| crystal | method | polarization-averaged intraband plasma energy [eV] | ρ0λ averaged over transport directions [10⁻¹⁶ Ω m²] | experimental value |
|---|---|---|---|---|
| Pd | GGA-PBE | 7.028 | 4.332 | plasma energy 6.5 eV (crystalline, Drude fit) |